Ge, doped with 10^20.15 cm⁻³ Ga, grown at 520 °C with 10^−1 bar of hydrogen, annealed at 300 °C; HSE (25% exact exchange in Si, 33% in Ge) defect energies with mass action (remark: in holes, at the solubility limit); base-10 logarithm of the doping limit per cm³ 20.37